Computed values

Task: estimate the GAM result for Co_{Mn} (6-fold site) in NiMn5S8 in I-4m2, No. 119 (sublattice concentration 1/10).
Answer: density of states N(E) averaged over approximately E_F ± 0.4 eV 0.491 states/eV per atom, spin polarisation in the vicinity of the Fermi level 39.96 %, total magnetic moment per cell 13.89 Bohr magnetons and largest atomic spin magnetic moment 3.788 Bohr magnetons

Q: What does DFT-PBEsol give for Li substituting for Al in hcp Al in P63/mmc (1 in 36) (remark: doubtful)?
A: The density of states N(E) averaged over approximately E_F ± 0.4 eV is 0.381 states/eV per atom.

Q: What does r2SCAN+SOC give for Ag_{Cu} (site 3 of 3) in Cu6Pd in R-3m, No. 166 (sublattice concentration 1/24)?
A: The density of states N(E) averaged over approximately E_F ± 0.4 eV is 0.289 states/eV per atom.

Task: estimate the DFT-r2SCAN result for neutral Va_{Ir} (next to 3 Bi and 6 Y) in BiIrY in P31m, No. 157 (27 atoms per supercell).
Answer: density of states N(E) averaged over approximately E_F ± 0.4 eV 0.431 states/eV per atom

Task: estimate the SOGGA result for Zn6Au6Ca in C2/m, No. 12.
Answer: density of states N(E) averaged over approximately E_F ± 0.4 eV 0.292 states/eV per atom

Task: estimate the MS-PBEl result for Al4Cu2CoPt in I4/mmm, No. 139.
Answer: density of states N(E) averaged over approximately E_F ± 0.4 eV 0.386 states/eV per atom

Q: What does DFT-r2SCAN give for Cu_{Ni} in NiTi2B2 in P4/mbm, No. 127 (sublattice concentration 1/8)?
A: The density of states N(E) averaged over approximately E_F ± 0.4 eV is 0.581 states/eV per atom.

Q: What does DFT (LDA) give for CoRh in P3m1, No. 156?
A: The density of states N(E) averaged over approximately E_F ± 0.4 eV is 1.362 states/eV per atom, the spin polarisation in the vicinity of the Fermi level is -10.55 % and the largest atomic spin magnetic moment is 1.786 Bohr magnetons.